| Compound | System | Method | Remark | Result |
|---|---|---|---|---|
| one Mn atom on free-standing monolayer 1H-WSe2 with two neighbouring Se vacancies in the upper face | - | RPBE on r2SCAN+rVV10 geometries | not checked against measurements | barrier to pass through the sheet from where it lands (from above) 2.97 eV; barrier to pass through the sheet from where it lands (from below) 0.57 eV |
| Cu (111), bare | tetrakis(tert-butoxo)hafnium adsorbed on a full inhibitor layer of butylphosphonic acid (bound by BuPO3H2 → PC4H10O3* + ½ H2; 5.4 per nm²), less one molecule per cell,, 1.48 nm² slab cell, gas phase at 10 Pa | transition-state theory on r2SCAN+rVV10 | not checked against measurements; the reference layer relaxed to a lower form; with estimated vibrations | log10 of the equilibrium fractional coverage by the intact molecule, ignoring reactions (250 °C) -10.4 |
| amorphous InGaZnO₄ | O atom (bonded to 2 In and 2 Ga; 3.15 Å from the defect) at an O vacancy (charge 0; the missing O was bonded to 1 In, 1 Ga and 2 Zn; nearest metals Zn at 1.5 Å, Ga at 2.0 Å, Zn at 2.3 Å, In at 2.9 Å and Ga at 3.3 Å) | r²SCAN | not checked against measurements; a learned potential made the glass; with the core hole its sign may differ | initial-state O 1s binding-energy shift (relative to its element's mean in the defect-free film) -0.16 eV; initial-state O 1s binding-energy shift (relative to the same atom without the defect) 0.01 eV |
| NaTaO₃ perovskite | Pnma phase, no external stress, a ≤ b ≤ c in pseudocubic notation | LDA | this method missed its lab check | lattice constant a 3.845 Å; lattice constant b 3.845 Å; lattice constant c 3.849 Å; volume per formula unit 56.91 Å³ |
| a Si dangling bond (backed by one Ge, one O and one Si) near the interface of HfO2/SiO2 on Si0.75Ge0.25(001) strained to Si | 0.6 Å into the Si0.75Ge0.25 from interface 1, the upper (001) face of Si0.75Ge0.25 against SiO2, total charge 0, reaction: Si• + HF → Si-F + H | RPBE | one path at one site in one model; the released atom ends up bonded, not free; the reactants have a lower arrangement; not checked against measurements | energy of the initial state relative to the neutral dangling bond alone and HF in the gas 0.29 eV |
| free-standing HfO₂ slab (parent phase: polar orthorhombic Pca21, orientation: (001), cation layers: 6) | polar axis along c, N substituted for O on the positive face and F for O on the negative face, 1 of each per 26 Å² cell | r2SCAN+rVV10 | not checked against measurements | surface stress along the cell's 5.01 Å edge (positive if tensile) 0.10 N/m; surface stress perpendicular to the cell's 5.01 Å edge (positive if tensile) -1.87 N/m; magnitude of the shear surface stress along the cell's 5.01 Å edge 0.87 N/m |
| Ir_4 cluster on 1L-WSe₂ | most stable configuration found, no reaction with the surface | PBEsol | the same calculation in r2SCAN+rVV10 missed its lab check | binding energy per atom against isolated adatoms (positive if bound) 1.39 eV; energy to detach one atom as an isolated adatom 2.23 eV; energy per atom relative to the bulk metal 3.54 eV; binding energy per atom against free atoms (positive if bound) 4.84 eV |
| bilayer of WSSe (S-W-Se from the bottom) on WSe2 midway between AbA BaB and AbA CbC stacking | stacking sequence read from the bottom up, capital letters denote anions, lattice-matched by strain | rev-vdW-DF2 | not checked against measurements | electrostatic potential step (vacuum above minus below) 635.5 mV |